Calculated properties

PBEsol predicts that Mg2Cd2Zn3S7 (No. 8) has a hole effective mass (harmonic mean over directions) of 0.450 m_e. MS2 predicts that α-tin selenide (under +6.75% shear between [100] and [001]) has a hole effective mass (harmonic mean over directions) of 0.296 m_e. Experimentally, unstrained SnSe (orthorhombic, Pnma) has a hole mass of 0.15 m_e (density-of-states). PBEsol predicts that Ca3CdS4 (Pmmm) (remark: doubtful) has a hole effective mass (harmonic mean over directions) of 0.698 m_e. PBEsol predicts that In5GaAlP7 (No. 160) (under biaxial strain of +2.4% in the (0001) plane) has a hole effective mass (harmonic mean over directions) of 0.400 m_e, an elastic strain energy of 12.00 meV per atom and an average of the two in-plane principal stresses (tension taken as positive) of 3.276 GPa. r2SCAN+rVV10 predicts that C6H10F6N2Si (No. 13) (remark: doubtful) has a hole effective mass (harmonic mean over directions) of 5.379 m_e. r2SCAN gives LaAlSe3 (R-3c) a hole effective mass (harmonic mean over directions) of 0.358 m_e. HSE06+D3 predicts that PbH4 (No. 217) (remark: doubtful) has a hole effective mass (harmonic mean over directions) of 0.917 m_e. TASK predicts that CuGaSi2O6 (R3) (at 20 GPa) (remark: doubtful) has a hole effective mass (harmonic mean over directions) of 4.549 m_e.